At the PBE level, BiSi2NbO8 in I-4m2 (+1.5% uniaxial strain along [001]) shows a mean strain normal to the load axis of -0.476 %.